Computed values

1. Zn2SiO4-V [Imma], Ga substituting for Zn (site 2 of 3), 1 in 8: r2SCAN substitution energy 1.77 eV